Simulation summary

[r²SCAN+rVV10] (101) surface of α-cristobalite SiO2 with a single-silanol density of 4.9 nm⁻², surface O atom (bonded to H and Si, and to Hf of the adsorbate; donating an H bond to O; level with the adsorbate-free surface's top heavy atom) beside the adsorbed product of the step O-HfCl3* + H2Se → O-HfCl2(SeH)* + HCl (earlier: HfCl4 binds at O-H and loses Cl as HCl), adsorbed at an areal density of 0.61/nm² (remark: the product may have lower forms): length of the O–H bond = 0.98 angstrom, length of the O–Si bond = 1.68 angstrom, d(O–Hf_ads) = 2.34 angstrom, H···O distance as donor D in D–H···O = 2.22 angstrom
[r²SCAN+rVV10] hydroxylated α-Al2O3(0001), with 15.3 bridging OH per nm², surface O atom (bonded to H and Al, and to Sn of the adsorbate; donating 2 H bonds to O; 0.4 Å above the adsorbate-free surface's top heavy atom) beside intact adsorbed SnBr4, coverage 0.73 per nm² (remark: a bond of the surface opens): length of the O–H bond = 1.00 angstrom, length of the O–Al bond = 1.98 angstrom, d(O–Sn_ads) = 2.08 angstrom, H···O length of the shortest donated hydrogen bond = 1.82 angstrom